Within rev-vdW-DF2//r2SCAN+rVV10, the reaction O-H* + Hf(NMe2)4 → O-Hf(NMe2)3* + HNMe2 (Hf(NMe2)4 = tetrakis(dimethylamido)hafnium) at a full inhibitor layer of butanethiol (bound by BuSH → C4H9S* + H*; 0.7 per nm²) on dried non-crystalline SiO2 featuring exposed, strained Si sites and free OH groups at an areal density of 1.4 nm⁻² (1.45 nm² periodic slab model) (remark: not checked against measurements; from a constrained structure, not a true saddle; one patch of a glass that a learned potential made; the slab has a lower form) is found to have a TS energy relative to separated reactants of -0.87 eV and an activation barrier from the adsorbed state of 0.95 eV.
Within optB88-vdW//r2SCAN+rVV10, the reaction HfCl4 → HfCl3* + Cl* at a full inhibitor layer of butylphosphonic acid (bound by BuPO3H2 → PC4H10O3* + ½ H2; 5.9 per nm²), less one molecule per cell, on clean Mo(110) (1.54 nm² periodic slab model) (remark: not checked against measurements; a lower path may exist; an unconfirmed saddle; the reference layer relaxed to a lower form; the top may be a constrained point on the way into the layer) is found to have a TS energy relative to separated reactants of 1.38 eV, an activation barrier from the adsorbed state of 1.91 eV and a ΔETS, inhibited minus uninhibited surface, each at its best site of 4.14 eV.
The reaction [C5HF6O2]* + RuO4 → [C5HF6O2]O2RuO2* at a full inhibitor layer of hexafluoroacetylacetone (enol) (bound by Hhfac → C5HO2F6* + ½ H2; 2.5 per nm²) on clean Ru(0001) (1.57 nm² periodic slab model) was studied in rev-vdW-DF2//r2SCAN+rVV10 (remark: not checked against measurements), where its TS energy relative to separated reactants equals 0.79 eV, its activation barrier from the adsorbed state equals 1.03 eV and its reaction energy from the separated reactants to the adsorbed products equals -0.09 eV.
The reaction O-H* + HfCp(NMe2)3 → O-Hf(C5H5)(NMe2)2* + HNMe2 (HfCp(NMe2)3 = (cyclopentadienyl)tris(dimethylamido)hafnium) at a full inhibitor layer of HCOOH (bound by HCOOH + OH* → CHO2* + H2O; 6.7 per nm²), less one molecule per cell, on OH-terminated amorphous HfO2 (6.7 OH nm⁻²) (1.19 nm² periodic slab model) was studied in r2SCAN+rVV10 (remark: not checked against measurements; a lower path may exist; a surface atom is drawn up, over an unknown barrier; one patch of a glass that a learned potential made; other bonds change too; the top may be a constrained point on the way into the layer), where its TS energy relative to separated reactants equals 1.06 eV and its ΔETS, inhibited minus uninhibited surface, each at its best site equals 2.79 eV.